Calculated properties

## zinc-blende BN, B-site Si neighboring B-site Si, charge +1, spin 1/2, about C2v symmetry
DD-PBE0 on HSE06 geometries results
sum of B atomic spin populations: 0.24 electrons
sum of N atomic spin populations: 0.34 electrons
sum of Si atomic spin populations: 0.43 electrons